Simulation summary

When the interface of Ge with InP is measured, the valence band offset is 0.64 eV (in size, (110) face, amorphous Ge overlayer, photoemission). At the r2SCAN+rVV10 with dielectric-dependent hybrid r2SCAN band edges level, InP (110) [F$\bar{4}$3m] on Ge (110) [Fd$\bar{3}$m] shows a valence offset (film less substrate) of -0.93 eV.
At the r2SCAN with HSE06 band edges level, an YH$_{2}$/InP (100) stack (remark: this method failed its lab check) shows an electron barrier of 0.07 eV and a hole barrier of 1.27 eV.
According to r2SCAN+rVV10, Cs$_{2}$SnCl$_{6}$ (100) [Fm$\bar{3}$m] covered by CoPt (001) [P4/mmm] has a shortest distance across of 3.34 Å and an interface dipole of 0.82 eV.
At the r2SCAN+rVV10 with HSE06 band edges level, F-43m ZnSe(100) on F-43m AlSb(110) shows a valence offset (film less substrate) of -1.04 eV and a conduction offset (film less substrate) of -0.25 eV.
According to r2SCAN+rVV10, HgCdTe$_{2}$ (001) [P$\bar{4}$m2] [zincblende (100)] covered by K$_{2}$O (110) [Fm$\bar{3}$m] has a work of separation of 0.75 J/m², a shortest distance across of 2.13 Å and an interface dipole of -2.23 eV.
According to r2SCAN+rVV10, TiPtGe (110) [F$\bar{4}$3m] covered by C (110) [Fd$\bar{3}$m] has a shortest distance across of 2.00 Å.
According to r2SCAN meta-GGA, the InAlAs$_{2}$/a-TiZrO$_{4}$ interface (remark: a learned potential made the glass; this method failed its lab check) has an insulator density of 4.289 g/cm³ and an insulator's optical permittivity of 4.565.
At the r2SCAN+rVV10 level, ZrSiO$_{4}$ (110) [I4$_{1}$/amd] covered by TmAu (110) [Pm$\bar{3}$m] shows a shortest distance across of 2.17 Å and an interface dipole of -0.50 eV.
At the r2SCAN+rVV10 level, the Pd (100)/1L PtS$_{2}$ junction shows a unrelaxed work of separation of 1.899 J/m², a spacing of 2.028 Å, a work function of the contact of 5.172 eV and a change of vacuum level on adding the sheet of 0.228 eV.
At the HSE06 with spin–orbit coupling level, the Hg$_{0.5}$Mg$_{0.5}$Se/In$_{0.5625}$Al$_{0.4375}$As$_{0.5}$P$_{0.1875}$Sb$_{0.3125}$ interface, coherently strained to (110)-oriented GaSb (remark: this method failed a lab check: barrier for electrons) shows an electron barrier from the first layer into the second of 0.436 eV.
According to r2SCAN+rVV10, Ba$_{2}$ZrS$_{4}$ (001) [I4/mmm] covered by TaSb$_{2}$ (20$\bar{1}$) [C2/m] (remark: this method failed a lab check: work of separation) has a work of separation of 0.47 J/m².
At the r2SCAN+rVV10 with HSE06 band edges level, CdTe (110) [F$\bar{4}$3m] on CdZnTe$_{2}$ (100) [P$\bar{4}$m2] [zincblende (110)], lattice match 3 (remark: this method missed its lab check) shows a valence offset (film less substrate) of -0.14 eV and a conduction offset (film less substrate) of -0.38 eV.